With r2SCAN, we obtain for SrNiPuS3 (space group Cmcm, #63) an average QTAIM charge of Sr of 1.54 e, an average QTAIM charge of Ni of 0.31 e, an average QTAIM charge of Pu of 1.77 e and an average QTAIM charge of S of -1.21 e.